{"compound": "free-standing Hf0.5Zr0.5O2 slab (parent phase: monoclinic P21/c, orientation: (001), cation layers: 6)", "system": "Hf and Zr in alternate planes, 2×1 cell, bare, doped with 2 N for O and 1 O vacancy per 53 Å² cell, dopants in the second cation layer at the face with the lower vacuum level before doping", "method": "r2SCAN+rVV10", "remark": "not checked against measurements; the k-mesh can miss a band edge", "IE at the face with the higher vacuum level in the undoped film [eV]": 7.47, "E_vac − E_VBM at the face with the lower vacuum level before doping [eV]": 7.14, "EA at the face with the higher vacuum level prior to doping [eV]": 3.90, "electron affinity at the face with the lower vacuum level before doping [eV]": 3.57, "calculated energy gap (counting any surface states) [eV]": 3.57}